1. Sb at the Σ7 (321)[-111] symmetric tilt grain boundary in bcc Mo, solute swapped for a Mo atom 2.3 Å from the plane of the boundary, one per 0.93 nm² of boundary area: r2SCAN (remark: this method missed its lab check) ΔE_seg (bulk Mo substitutional reference, negative = exothermic segregation) -0.57 eV
2. F at the coincidence interface of Mo(110) with two sheets of graphene, area per solute 1.12 nm², commensurate at 16:22 surface cells, twist angle of 6.2°, in-plane strains of -0.1% and -2.6% in the graphene: rev-vdW-DF2 (remark: not checked against measurements; an idealized interface, with no sites tried inside the graphene) E_seg,min (from a bulk Mo substitutional site, negative if bound) -3.62 eV
3. Pd at the Mo(110)/TiN(111) coincidence interface with Ti-terminated TiN, one impurity atom per 0.98 nm², near-coincidence match of 14:13 surface cells, in-plane rotation 0.8°, misfit accommodated by straining TiN 0.2% and -2.7%: PBEsol (remark: not checked against measurements; an idealized interface, with no sites tried inside the TiN) E_seg,min (from a bulk Mo substitutional site, negative if bound) -0.74 eV
4. Hf at the Mo(110)/α-quartz SiO2(0001) coincidence interface with O-terminated SiO2, on the highest-compression Mo site, 1 solute per 1.19 nm², 17:6 surface-cell ratio, 4.7° in-plane rotation, SiO2 under -0.9% and -4.3% strain: r2SCAN (remark: not checked against measurements; an idealized interface, with no sites tried inside the SiO2; the partner has distorted) ΔE_seg (bulk Mo substitutional reference, negative = exothermic segregation) -1.51 eV